Calculated properties

formula  space group  case  theory  remark  result
wurtzite AlN  P63mc  S on N's site next to Zr on Al's site, charge +1, spin 1/2, about Cs symmetry, nucleus: Zr with 4 N at 2.04 to 2.42 Å and 1 S at 2.44 Å, part of the defect and with the most spin  PBEsol on HSE06 geometries  hardly checked against measurements for such a metal; much of the isotropic part may be the PAW potential's error; the isotropic part is numerically unsure by about 3 MHz; the orbital term is left out, and may be large; the isotropic part lacks core polarization  isotropic ⁹¹Zr hyperfine coupling a 58.7 MHz
Ge(111) slab with a single H atom adsorbed on every top-layer atom  -  band of the Mo-Cl stretch of Cl bonded to Mo (mixed with the skeletal bend at Mo bonded to Cl, Ge and two O; one mode per cell) at the reacting site after the step Ge-H* + MoO2Cl2 → Ge-MoO2Cl* + HCl, 1.2 nm² cell  GGA-PBEsol  the product may have lower forms  mean length of the stretching bonds 2.249 Å
the aqueous cleavage of the Si-Si bond of SiF3-SiH(SiH3)2 (a cluster model of silicon) by HF2⁻  -  3 further explicit waters, etchant at 1 mol/L, associative path  LC-ωPBE-D3(BJ)/SMD//B3LYP-D4  this method missed its lab check  Gibbs energy barrier at 25 °C (largest rise from the reactants or any minimum reached first) 68.0 kJ/mol; log10 of the Eyring rate per bond in s⁻¹ (25 °C, 1 mol/L of etchant) 0.9
a shorted capacitor of tetragonal (P4mm) PbZr0.5Ti0.5O3 (001) between Ir-ended IrAl(001) electrodes  -  16 cation planes thick, ending in (Zr,Ti)O2 below and PbO above, ordered alloy, CsCl-type IrAl strained to fit the film, abrupt single-domain model, polarized toward the top interface  TASK on r2SCAN+rVV10 geometries  the same calculation in HSE06 missed its lab check; the electrode is strained by up to 5.7%; sensitive to the k-mesh  electron barrier (interface that the polarization points away from) 1.63 eV; electron barrier (interface that the polarization points toward) 1.47 eV; hole barrier (interface that the polarization points away from) 1.78 eV; hole barrier (interface that the polarization points toward) 1.94 eV